LDA predicts that the (001) surface of ZrCrB in P4/nmm (20.1 Å film) has a γ_surf of 2.00 J/m^2. optB88-vdW gives Ta2WMoC4 in P3m1 a near-Fermi-level density of states (DOS, window half-width ≈ 0.2 eV) of 0.411 states/eV per atom. LDA predicts that a V_{P}⁰ center (site 1 of 3) in monoclinic ordered AlP0.5As0.5 in C2 (36-atom supercell, referenced to the pure elements) (remark: doubtful: it includes the strain energy of another functional's geometry) has a formation energy E_f of 4.22 eV. N12 predicts that the orthorhombic MgZn2Te3(1 1 0) surface in Cmc21 (12.8 Å thin film) has a valence band maximum below the vacuum level of 5.20 eV. r2SCAN+D3(BJ)+SOC predicts that monoclinic Sc6BiSb2Se3 in C2/m has a near-Fermi-level density of states (DOS, window half-width ≈ 0.4 eV) of 0.478 states/eV per atom and an excess enthalpy over a mechanical mixture of R-3m Sc2BiSe and R-3m Sc2SbSe of 0.774 meV atom⁻¹. rVV10 gives orthorhombic CrSeBr in Pmmn a cell parameter a of 3.668 Å, a lattice constant b of 5.090 Å, a c lattice constant of 7.768 Å, a density of 4.829 g/cm^3, a ⟨d_NN⟩ of 2.543 Å and an average interlayer distance d of 7.768 Å. PET-OMAD-S+D3(BJ) (machine-learned potential) gives rhombohedral ordered Mg0.2Cd0.8S0.4Te0.6 in R3m a wavenumber of the lowest-lying optical phonon at the Brillouin zone centre (negative if imaginary) of 19.59 1/cm. r2SCAN gives Ba4FeBi3O12 in Im-3m a largest on-site spin moment of 3.852 Bohr magnetons. r2SCAN predicts that Pt2NiPdAu2Ga2 in P4mm has a near-Fermi-level density of states (DOS, window half-width ≈ 0.4 eV) of 0.306 states/eV per atom and an excess enthalpy over a mechanical mixture of P4mm PtPdAuGa and P4mm PtNiAuGa of 17.66 meV atom⁻¹. SevenNet-l3i5 (machine-learned potential) gives the tetragonal WRh(1 1 0) surface in P4/mmm (9.7 Å thin film) a γ_surf of 2.59 J/m^2. HSE06 gives a V_{Co}⁰ center in a sheet of CoFCl (periodic cell with 36 atoms) a net μ_spin per cell of 35 Bohr magnetons and a largest on-site spin moment of 2.772 Bohr magnetons. vdW-DF3-opt1 gives tetragonal ZrRh5Al4 in P4/mmm a near-Fermi-level density of states (DOS, window half-width ≈ 0.2 eV) of 0.356 states/eV per atom. PBEsol predicts that a sheet of BiTeCl in P63mc (3 layers) (remark: doubtful: the gap is so narrow that the bands may be inverted) has a direction-averaged hole mass m_h (harmonic mean) of 1.482 m_0. r2SCAN+SOC predicts that a N_{i}⁰ center in rhombohedral Hf5ZrN6 in R32 (48-atom supercell, referenced to the pure elements) (remark: doubtful: it includes the strain energy of another functional's geometry) has a formation energy E_f of 2.80 eV. r2SCAN gives a Zn_{Mg} center in cubic BaSrMgIn in F-43m (substitution level 1/8) a substitutional energy of -0.19 eV. PBEsol gives the tetragonal YScN2(0 0 1) surface in I41/amd (9.3 Å thin film) a valence band maximum below the vacuum level of 3.27 eV. r2SCAN predicts that a Cl_{Se} center (site 1 of 5) in trigonal Zn6Se5Te in P3m1 (doped with 20% chlorine) (remark: doubtful: the moment doesn't fit the electron count, so bands are partly filled on this k-mesh) has a net μ_spin per cell of 0.637 Bohr magnetons and a largest on-site spin moment of 0.208 Bohr magnetons. r2SCAN predicts that tetragonal MgY2Pd3 in P4/mmm has a near-Fermi-level density of states (DOS, window half-width ≈ 0.4 eV) of 0.448 states/eV per atom, a shear modulus (VRH average) of 35.87 GPa, an isotropic Young's modulus in the Voigt–Reuss–Hill (VRH) scheme of 95.74 GPa, an elastic stiffness c11 of 137.7 GPa, an elastic stiffness c12 of 70.51 GPa and an elastic stiffness c13 of 74.53 GPa. MS-PBEl predicts that a neutral P-on-As antisite in Ga2Al2P3As in Cmm2 (32-atom cell, from the pure elements) (remark: doubtful: it includes the strain energy of another functional's geometry) has a formation energy E_f of -0.30 eV. PBEsol predicts that the tetragonal Ce2Pd2Pb(1 0 0) surface in P4/mbm (11.7 Å thin film) has a γ_surf of 1.42 J/m^2. HSE06+D3(BJ) gives a Pb_{Ga} center (next to 1 In and 3 Se) in hexagonal ordered In0.5Ga0.5Se in P-6m2 (substitution level 1/12) (remark: doubtful) a net μ_spin per cell of 1 Bohr magnetons. r2SCAN predicts that a Cd_{Zn} center in orthorhombic ZnSeO3 in Pnma (substitution level 1/8) has a cell parameter a of 5.983 Å, a lattice constant b of 7.730 Å, a c lattice constant of 5.075 Å, an average distance from the dopant site to its 6 nearest neighbors of 2.309 Å and a volume change per atom of 2.439 %. optB88-vdW predicts that a V_{C}⁰ center (next to 6 Hf) in orthorhombic Hf5ZrC3N3 in Amm2 (periodic cell with 24 atoms) has a near-Fermi-level density of states (DOS, window half-width ≈ 0.4 eV) of 0.263 states/eV per atom. AM05 predicts that α-quartz GeO2 (remark: doubtful: it includes the strain energy of another functional's geometry) has a formation energy per atom of -1.42 eV atom⁻¹. In the lab, it shows a formation enthalpy of -552.3 kJ/mol (hexagonal, 298 K). r2SCAN+rVV10 gives a Cr_{Nb} center in tetragonal TiNb2Mo3 in P4/mmm (substitution level 1/8) a near-Fermi-level density of states (DOS, window half-width ≈ 0.4 eV) of 0.964 states/eV per atom. TASK predicts that a Gd_{Ba} center in tetragonal BaWO4 (substitution level 1/4) has a net μ_spin per cell of 8 Bohr magnetons and a largest on-site spin moment of 6.785 Bohr magnetons. HSE06+D3(BJ) predicts that a Cl_{O} center in orthorhombic BaP2O4H4 in Ccce (substitution level 1/16) has a substitutional energy of 3.73 eV. vdW-DF3-opt1 gives a Hf_{Al} center (site 2 of 3) in orthorhombic FeAl6 in Cmcm (substitution level 1/24) (remark: doubtful: it includes the strain energy of another functional's geometry) a substitutional energy of -0.25 eV. r2SCAN-L gives Hf3Zr9Mo3C13F2 in P1 (far pair) a near-Fermi-level density of states (DOS, window half-width ≈ 0.4 eV) of 0.267 states/eV per atom. HSE06 predicts that a Xe_{i}⁰ center in trigonal LiRuF6 in P312 (periodic cell with 24 atoms) (remark: doubtful) has a calculated largest E_g near the Fermi energy of 1.783 eV. LDA predicts that a V_{F}⁰ center (1-fold site) in monoclinic TlAlF4 in C2/c (24-atom supercell, referenced to the pure elements) (remark: doubtful: it includes the strain energy of another functional's geometry) has a formation energy E_f of 5.77 eV. r2SCAN+D3(BJ) gives Sb substituting for Se in NbSn3S7Se in P3m1 (1 in 4) a cell parameter a of 3.609 Å, a c lattice constant of 24.18 Å, an average distance from the dopant site to its 3 nearest neighbors of 2.871 Å and a volume change per atom of 0.763 %.